Computed values

Q: What does ωB97M-V//r²SCAN+rVV10 give for the reaction O-H* + HfCl4 → O-HfCl3* + HCl (first ligand exchange) on Si(100) (2×1) dimer surface, one OH and one H per dimer, OH on the same-side atom of successive dimers (1.18 nm² supercell) (remark: not checked against measurements)?
A: The binding energy before reaction (negative if bound) is -1.45 eV, the reaction energy from separated reactants to separated products is -0.59 eV, the energy of reaction from isolated reactants to adsorbed products, before any product desorbs is -0.84 eV and the energy of desorption of the gaseous product is 0.25 eV.